DFT results

formula & symmetry & system & theory & remark & result \\
\hline
PbSiGe6 & Amm2 & - & GFN1-xTB (tight binding) & doubtful: the k-mesh, or the interpolation on it, may be too coarse & electronic density of states near the Fermi level (within about 0.2 eV) 0.061 states/eV per atom \\
PtCu2Al6 intermetallic & I4/mmm & under an applied pressure of 3 GPa & LDA & - & electronic density of states near the Fermi level (within about 0.2 eV) 0.291 states/eV per atom \\
ScHfSi & P63/mmc & - & r2SCAN+rVV10 & - & electronic density of states near the Fermi level (within about 0.2 eV) 0.949 states/eV per atom \\
vanadium molybdenum nitride VMoN2 & R-3m & - & PBE & doubtful & electronic density of states near the Fermi level (within about 0.2 eV) 0.827 states/eV per atom; average vF 3.893 10⁵ m/s; arithmetic mean of the Voigt and Reuss shear moduli 99.56 GPa; Young's modulus (Voigt–Reuss–Hill average) 270.8 GPa; elastic tensor component C11 462.9 GPa; elastic tensor component C12 201.4 GPa \\